Computed values

A (11-20)-oriented film of TlCdInBr6 (thickness ≈ 10 Å, Cl substituted for the outermost Br) was studied in DFT (LDA), where its ionization energy equals 7.17 eV.

Within PBEsol+U, the (100) surface of PrTeCl (P4/nmm, no. 129) (film 4.4 angstroms in thickness) is found to have an ionization energy of 5.70 eV.

Within vdW-DF2, the (100) surface of CdHg2SSe2 (Cmc2_1, no. 36) (film 19.2 angstroms in thickness) is found to have an ionization energy of 5.77 eV.

A 2D slab of Mo2S2SeTe (Pm, no. 6) (4-layer) was studied in DFT (r2SCAN) (remark: doubtful), where its ionization energy equals 3.83 eV.